With GGA-PBE, we obtain for BAl3N2P2 in Pm a ⟨d_NN⟩ (B site, 2-fold coordination) of 1.587 angstrom.